PBEsol gives cesium indium iodide (Cs3In2I5) in C2/m (remark: without LO-TO splitting) an ω_max(Γ) of 79 cm^-1. r2SCAN predicts that YInSe2 in R-3m (remark: without LO-TO splitting) has an ω_max(Γ) of 201 cm^-1. PBEsol gives potassium niobium oxide (K3NbO4) in I4/mmm (remark: without LO-TO splitting) an ω_max(Γ) of 756 cm^-1. r2SCAN predicts that palladium silicide (Pd3Si2) in R-3m (biaxially strained by -1.2% in the (0001) plane) (remark: without LO-TO splitting) has an ω_max(Γ) of 387 cm^-1. SevenNet-l3i5 (machine-learned potential) predicts that CaCoSn in P4/nmm (remark: without LO-TO splitting) has an ω_max(Γ) of 178 cm^-1. PET-MAD-S 1.6 (machine-learned potential) predicts that InAl3As3P in Pm (remark: without LO-TO splitting) has an ω_max(Γ) of 389 cm^-1. PET-OMAD-S (machine-learned potential) gives intermetallic Ti5Rh in P4/mmm (remark: without LO-TO splitting) an ω_max(Γ) of 285 cm^-1. HSE06 predicts that Pd3Cu in Pmm2 (remark: without LO-TO splitting) has an ω_max(Γ) of 219 cm^-1. PBEsol predicts that InGaAl2O6 in R-3 (-0.5% uniaxial strain along [0001]) (remark: without LO-TO splitting) has an ω_max(Γ) of 689 cm^-1. LDA predicts that Pb2AlTaO6 in Fm-3m (remark: without LO-TO splitting) has an ω_max(Γ) of 849 cm^-1. PBEsol gives L-Mg2NF (external pressure of 10 GPa) (remark: without LO-TO splitting) an ω_max(Γ) of 636 cm^-1. HSE06 gives AlB2As3 in P3m1 (remark: without LO-TO splitting) an ω_max(Γ) of 686 cm^-1. SevenNet-l3i5 (machine-learned potential) gives zirconium vanadium antimonide (ZrVSb) in I4/mmm (remark: without LO-TO splitting) an ω_max(Γ) of 275 cm^-1. PBEsol gives lithium strontium silver oxide (LiSr2AgO4) in P4/mmm (uniaxial ε_[001] = +3%, ε_⊥ = 0) (remark: without LO-TO splitting) an ω_max(Γ) of 581 cm^-1. GFN1-xTB (tight binding) gives Nb7V in I4/mmm (remark: without LO-TO splitting) an ω_max(Γ) of 209 cm^-1. r2SCAN+D3(BJ) gives Ga4Te2SeS in R3m (remark: without LO-TO splitting) an ω_max(Γ) of 304 cm^-1. r2SCAN gives CdAlSiN3 in P2_1 (remark: without LO-TO splitting) an ω_max(Γ) of 910 cm^-1. r2SCAN gives Cd6HfO8 in Fm-3m (on the lattice of Ca6HfO8) (remark: without LO-TO splitting) an ω_max(Γ) of 590 cm^-1. PBEsol predicts that intermetallic V4WRu in Cmmm (biaxially strained by -3% in the (001) plane) (remark: without LO-TO splitting) has an ω_max(Γ) of 360 cm^-1. r2SCAN+D3(BJ) gives barium molybdenum oxide (Ba3MoO6) in C2/m (under biaxial strain of +2% in the (010) plane, other dimensions fixed) (remark: without LO-TO splitting) an ω_max(Γ) of 741 cm^-1. PET-OMat-S (machine-learned potential) predicts that intermetallic AgNi2Ga in P4/mmm (constrained to the PdNi2Ga lattice) (remark: without LO-TO splitting) has an ω_max(Γ) of 256 cm^-1. r2SCAN predicts that Ta2Si3C4Ge in I-4m2 (biaxially strained by -4.5% in the (110) plane) (remark: without LO-TO splitting) has an ω_max(Γ) of 728 cm^-1. MACE-MPA-0 (machine-learned potential) predicts that ZrRuNiZn in F-43m (remark: without LO-TO splitting) has an ω_max(Γ) of 193 cm^-1. PBEsol gives lutetium aluminum tantalum oxide (LuAlTa2O8) in Cmmm (remark: without LO-TO splitting) an ω_max(Γ) of 821 cm^-1. HSE06 predicts that Ga2GeSe in I-42d (external pressure of 8 GPa) (remark: without LO-TO splitting) has an ω_max(Γ) of 331 cm^-1. HSE06 gives InGa3PSb2As in Pmm2 (uniaxial ε_[001] = -3%, ε_⊥ = 0) (remark: without LO-TO splitting) an ω_max(Γ) of 330 cm^-1. r2SCAN gives intermetallic SrPd in R-3m (constrained to the SrCu lattice) (remark: without LO-TO splitting) an ω_max(Γ) of 261 cm^-1. SevenNet-l3i5 (machine-learned potential) predicts that Li2SrPbAs2 in P-3m1 (remark: without LO-TO splitting) has an ω_max(Γ) of 310 cm^-1. r2SCAN gives indium gallium aluminum nitride (InGa3AlN5) in R3m (biaxially strained by +1.6% in the (0001) plane) (remark: without LO-TO splitting) an ω_max(Γ) of 774 cm^-1. PBEsol predicts that RuO2 in P42/mnm (-1.5% biaxial strain in the (110) plane) (remark: without LO-TO splitting) has an ω_max(Γ) of 752 cm^-1. In the lab, unstrained RuO2 (rutile, P42/mnm) shows a highest zone-centre phonon of 716 cm⁻¹ (single crystal, B2g, highest of Raman-active modes only, Raman scattering). PBEsol predicts that lead aluminum niobium oxide (Pb2AlNbO6) in Fm-3m (remark: without LO-TO splitting) has an ω_max(Γ) of 808 cm^-1. HSE06 predicts that Sc3Mn2Zn in P4/mmm (remark: doubtful; without LO-TO splitting) has an ω_max(Γ) of 215 cm^-1.